Calculated properties

Cr3AlS4 (Pm-3m, #221)
functional: DFT (LDA)
energy gain of noncollinear order over the lowest collinear state: 15.9 meV per magnetic atom
stabilisation energy of non-collinear magnetic order at fixed crystal structure: 15.8 meV per magnetic atom
energy gain of noncoplanar order over the lowest coplanar or collinear state: 0.0 meV per magnetic atom
energy gain of the lowest magnetic state found (collinear or noncollinear) over the trial's own order: 15.9 meV per magnetic atom
angle between moments on the nearest non-collinearly aligned neighbours: 120 deg
m_net per magnetic atom (spins free to rotate): 0.00 μB

Ga2La3P (Cmmm, #65)
functional: SCAN
ρ: 5.69 g/cm3
total DOS at the Fermi energy: 0.73 per eV per atom

CoSbO4 (I4_1md, #109)
functional: r2SCAN+U
ρ: 6.27 g/cm3

Al2GeO5 (C2/c, #15)
functional: DFT (r2SCAN)
calculated bandgap: 5.04 eV

HfFe2CdAg4O8 (C2/m, #12)
functional: DFT (r2SCAN)
incompressibility: 131 GPa

FeCoNiCuO4 (P4/nmm, #129)
functional: r2SCAN+U
ρ: 6.49 g/cm3
signed distance to the hull of all other phases (positive above): 146 meV per atom
total DOS at the Fermi energy: 0.47 per eV per atom

TiIBr (P3m1, #156)
functional: hybrid DFT (HSE06)
calculated bandgap: 2.47 eV

HfSc2MnSe6 (P6_3/mcm, #193)
functional: r2SCAN+rVV10
average volume per atom: 23.7 Å3/atom

Fe3Ge (I4/mmm, #139)
functional: r2SCAN with spin-orbit coupling, self-consistent
magnetic anisotropy energy density K calculated self-consistently with r²SCAN: -3.30 MJ/m³
magnetocrystalline anisotropy energy per magnetic site in r2SCAN with self-consistent spin-orbit coupling: -0.339 meV

VNbSrNaO6 (Fdd2, #43)
functional: DFT (r2SCAN)
average volume per atom: 11.9 Å3/atom

Al3YSe6 (C2/c, #15)
functional: r2SCAN+rVV10
average volume per atom: 25.1 Å3/atom

Nb3TiB8 (P6/mmm, #191), (30-31) surface plane
functional: DFT (r2SCAN)
E_surf: 2.74 J/m²